When ZnO (P63mc) is measured, the Young's modulus is 120 GPa (303 K). When ZnO (zincite, P63mc) is measured, the shear modulus is 44.2 GPa (polycrystal, 298 K, 99% dense, ultrasonic interferometry). r2SCAN+rVV10 predicts that ZnO (zinc oxide) (space group No. 62) has a shear modulus μ of 32 GPa and a Young's modulus (Y) of 89 GPa. r2SCAN+U gives Sr2Y4Cu2Fe2O13 (space group No. 15) a shear modulus μ of 70 GPa and a Young's modulus (Y) of 180 GPa.